## N vacancy plus H close to the interface between Al2SiO5 and the (0001) face of GaN, 1.5 Å into the GaN from interface 1, the Ga face, (0001), of GaN against Al2SiO5
TASK results
remark: one site in one model; one charge is only metastable; includes a wider rearrangement of the stack; its depth differs with its charge; the same calculation in HSE06 missed its lab check
ε(-1/-2) − E_VBM, GaN: 3.50 eV